First-principles data

C7H14ClN10NdO6 (space group P-1), H vacancy defect, crystallographic site 2i, (x, y, z) = (0.48, 0.34, 0.74) by HSE06 hybrid DFT (remark: 4f levels left out) => (0/-) level relative to the valence band maximum 2.05 eV, (0/-) level's depth below the conduction band minimum 3.28 eV